Simulation summary

* Fe5O8 in #12, (100) surface, t_film = 4.8 Å: r²SCAN degree of spin polarisation around EF -99.20 %, largest atomic spin magnetic moment 3.426 μ_B
* Heusler FeCo2Ge in #225, Sb on the Ge site (Sb_Ge), 1 out of 8: GGA-PBEsol (remark: doubtful) degree of spin polarisation around EF -67.11 %
* ScAl2Si2 in #164, Mn on the Sc site (Mn_Sc), 7.14% Mn-doped: HSE degree of spin polarisation around EF -2.36 %, total magnetization of the cell 4.526 μ_B, largest atomic spin magnetic moment 4.485 μ_B
* MnAu5Ni6 in #25: GGA-PBEsol degree of spin polarisation around EF -23.83 %
* Fe4Pd4Ni5 in #87, (100) surface, t_film = 4.7 Å: GGA-PBEsol (remark: doubtful) degree of spin polarisation around EF -44.07 %
* Hf4Co2CuRh in #123: GGA-PBEsol degree of spin polarisation around EF -4.38 %, largest atomic spin magnetic moment 0.536 μ_B, mixing energy relative to Hf2CoRh and Hf2CoCu in the P4/mmm structure 4.089 meV per atom
* Co3Ag2Cu3 in #8, neutral antisite Co on the Ag sublattice (Co_Ag) (site 2 of 2), 24-site supercell: HSE (remark: doubtful: the cells may be in different spin or electronic states, so their differences needn't come from the stated change) degree of spin polarisation around EF -17.76 %, total magnetization of the cell 20.23 μ_B, largest atomic spin magnetic moment 2.291 μ_B
* Rh3Ni in #139, (100) surface, t_film = 7.4 Å: GGA-PBEsol (remark: doubtful) degree of spin polarisation around EF -8.48 %